Calculated properties

bare Cu(111), ordered monolayer of the alkyne C6H10 (R-C≡CH → RCC* + ½ H2, R = butyl), 3.64 molecules per nm², 1 per cell by rev-vdW-DF2 (remark: not checked against measurements) => reaction energy per molecule relative to the uncoated surface and gas-phase molecules (negative = favorable) -0.98 eV, ΔE_rxn per unit area (vs uncoated surface + gas, negative if exothermic) -3.6 eV/nm², work function Φ of the uncoated substrate 5.07 eV